Computed values

Ar at a vacancy trap on the Si sublattice of RuSi in No. 221 (Ar next to 8 Ru and 6 Si) was studied in RPBE on rescaled r²SCAN geometries (remark: not checked against measurements; the small cell strains the interstitial, raising its energy), where its vacancy trapping energy of interstitial argon neglecting zero-point energy (positive when trapping is favorable) equals 5.91 eV and its energy released when the vacancy captures an interstitial Ar atom (positive if exothermic, with r²SCAN zero-point correction) equals 5.91 eV.
Within DFT (r2SCAN), Ar at a vacancy trap on the Al sublattice of ScAl in No. 221 (Ar next to 8 Sc and 1 Al) (remark: not checked against measurements) is found to have a vacancy trapping energy of interstitial argon neglecting zero-point energy (positive when trapping is favorable) of 3.33 eV and an E_bind(Ar_i–vacancy) incl. ZPE (attraction positive) of 3.35 eV.
Within PBEsol on rescaled r²SCAN geometries, Ar at a vacancy trap on the Si sublattice of IrSi in No. 62 (Ar next to 6 Ir and 2 Si) (remark: not checked against measurements; the small cell strains the interstitial, raising its energy) is found to have a vacancy trapping energy of interstitial argon neglecting zero-point energy (positive when trapping is favorable) of 3.45 eV and an energy released when the vacancy captures an interstitial Ar atom (positive if exothermic, with r²SCAN zero-point correction) of 3.45 eV.
Within PBEsol on rescaled r²SCAN geometries, Ar trapped at a vacancy of W in WC in P-6m2 (Ar next to 6 C and 7 W) (remark: not checked against measurements; the small cell strains the interstitial, raising its energy) is found to have a vacancy trapping energy of interstitial argon neglecting zero-point energy (positive when trapping is favorable) of 8.77 eV and an energy released when the vacancy captures an interstitial Ar atom (positive if exothermic, with r²SCAN zero-point correction) of 8.79 eV.